Q: What does r²SCAN+rVV10 shifted to the HSE06 gap give for C16H11F3N2O3 in P-1?
A: The refractive index at 589 nm in a direction 49° from the a axis is 1.61, the index of refraction at 36° to the b-axis for a wavelength of 589 nm is 2.00 and the principal refractive index at 589 nm (axis inclined 21° to c) is 2.07.

Q: What does r²SCAN+rVV10 shifted to the HSE06 gap give for ordered Cs0.5K0.5ZnSb in P-3m1?
A: The refractive index for 589 nm light polarised normal to the c axis is 4.13 and the refractive index nc at 589 nm is 2.63.

Task: estimate the r²SCAN+rVV10 shifted to the HSE06 gap result for NiCs2As2 in Cmcm.
Answer: real part of the refractive index for E ∥ a at 589 nm 3.17, refractive index n along [010] at λ = 589 nm 3.37 and refractive index nc at 589 nm 4.44

Q: What does r²SCAN+U shifted to the HSE06 gap give for CoSrO3 in C2221?
A: The real part of the refractive index for E ∥ a at 589 nm is 3.00, the refractive index n along [010] at λ = 589 nm is 3.17 and the refractive index nc at 589 nm is 3.39.

Task: estimate the r²SCAN+rVV10 shifted to the HSE06 gap result for BaSeS2 in C2/c.
Answer: principal refractive index at 589 nm (axis inclined 35° to c) 2.28, refractive index n along [010] at λ = 589 nm 2.49 and refractive index at 589 nm in a direction 45° from the a axis 2.98

Task: estimate the r²SCAN+rVV10 shifted to the HSE06 gap result for AlPoBr in P21/c.
Answer: index of refraction at 589 nm approximately perpendicular to the bc-plane 2.39, refractive index n along [010] at λ = 589 nm 2.60 and principal refractive index at 589 nm (axis inclined 6° to c) 2.65

Task: estimate the r²SCAN shifted to the HSE06 gap result for TiCaS3 in Pnma.
Answer: real part of the refractive index for E ∥ a at 589 nm 4.37, refractive index n along [010] at λ = 589 nm 4.15 and refractive index nc at 589 nm 4.03

Q: What does r²SCAN+rVV10 shifted to the HSE06 gap give for C9H12O3 in P-1?
A: The refractive index n for 589 nm light polarised nearly perpendicular to (010) is 1.55, the principal refractive index at 589 nm (axis inclined 48° to c) is 1.61 and the refractive index at 589 nm in a direction 39° from the a axis is 1.69.

Task: estimate the r²SCAN shifted to the HSE06 gap+SOC result for YNaI4 in P2/m.
Answer: refractive index at 589 nm in a direction 39° from the a axis 2.06, refractive index n along [010] at λ = 589 nm 2.10 and principal refractive index at 589 nm (axis inclined 39° to c) 2.13

Q: What does r²SCAN shifted to the HSE06 gap give for RuMgLi2O4 in P2/m?
A: The refractive index at 589 nm in a direction 42° from the a axis is 2.07, the refractive index n along [010] at λ = 589 nm is 2.26 and the principal refractive index at 589 nm (axis inclined 24° to c) is 2.36.

Task: estimate the r²SCAN+rVV10 shifted to the HSE06 gap result for PaNa2Br6 in P42/mnm.
Answer: refractive index for 589 nm light polarised normal to the c axis 1.74 and refractive index nc at 589 nm 1.76

Q: What does r²SCAN shifted to the HSE06 gap+SOC give for Bi4Sb2S9 in C2/c?
A: The index of refraction at 589 nm approximately perpendicular to the bc-plane is 4.04, the principal refractive index at 589 nm (axis inclined 8° to c) is 4.36 and the refractive index n along [010] at λ = 589 nm is 4.66.

Task: estimate the r²SCAN shifted to the HSE06 gap result for Li4VTe3O12 in P2.
Answer: index of refraction at 589 nm approximately perpendicular to the bc-plane 2.02, refractive index n along [010] at λ = 589 nm 2.12 and principal refractive index at 589 nm (axis inclined 3° to c) 2.17

Q: What does r²SCAN+U shifted to the HSE06 gap give for CrSbPoO6 in P-31c?
A: The refractive index for 589 nm light polarised normal to the c axis is 2.34 and the refractive index nc at 589 nm is 2.30.

Q: What does r²SCAN+rVV10 shifted to the HSE06 gap give for InBiSr2Se5 in Cmc21?
A: The real part of the refractive index for E ∥ a at 589 nm is 3.28, the refractive index n along [010] at λ = 589 nm is 3.07 and the refractive index nc at 589 nm is 3.23.

Task: estimate the r²SCAN+rVV10 shifted to the HSE06 gap result for C10H10CuN2O4 in P-1.
Answer: index of refraction at 37° to the b-axis for a wavelength of 589 nm 1.53, refractive index at 589 nm in a direction 32° from the a axis 1.67 and principal refractive index at 589 nm (axis inclined 31° to c) 1.81

Task: estimate the r²SCAN shifted to the HSE06 gap result for SrCu2Se2O6Cl2 in P21.
Answer: RI (λ = 589 nm, ⊥ ab plane) 1.90, refractive index n along [010] at λ = 589 nm 1.91 and real part of the refractive index for E ∥ a at 589 nm 1.94

Q: What does r²SCAN shifted to the HSE06 gap give for ErPO4 in I41/amd?
A: The refractive index for 589 nm light polarised normal to the c axis is 1.72 and the refractive index nc at 589 nm is 1.79.
When it is measured, the refractive index is 1.676 (at 589 nm, in the basal plane) and the refractive index is 1.852 (at 589 nm, along c).

Task: estimate the r²SCAN+rVV10 shifted to the HSE06 gap result for NaAg2PSe4 in I-42m.
Answer: refractive index for 589 nm light polarised normal to the c axis 2.94 and refractive index nc at 589 nm 2.71

Q: What does r²SCAN+U shifted to the HSE06 gap give for MoUO4 in Cmmm?
A: The real part of the refractive index for E ∥ a at 589 nm is 2.53, the refractive index n along [010] at λ = 589 nm is 2.46 and the refractive index nc at 589 nm is 2.40.

Q: What does r²SCAN shifted to the HSE06 gap give for La6Ga11NbO28 in C2?
A: The index of refraction for 589 nm light polarized perpendicular to the bc-plane is 1.94, the refractive index n along [010] at λ = 589 nm is 1.94 and the refractive index nc at 589 nm is 1.97.

Task: estimate the r²SCAN+rVV10 shifted to the HSE06 gap result for SnPbTe2 in R-3m.
Answer: refractive index for 589 nm light polarised normal to the c axis 4.81 and refractive index nc at 589 nm 4.79

Task: estimate the r²SCAN shifted to the HSE06 gap result for ordered Cs1.5Na0.5ZnF4 in P-3m1.
Answer: refractive index for 589 nm light polarised normal to the c axis 1.47 and refractive index nc at 589 nm 1.48

Q: What does r²SCAN shifted to the HSE06 gap give for Tl3Tm2ScS6 in C2/m?
A: The real part of the refractive index for E ∥ a at 589 nm is 2.78, the refractive index n along [010] at λ = 589 nm is 2.78 and the RI (λ = 589 nm, ⊥ ab plane) is 2.92.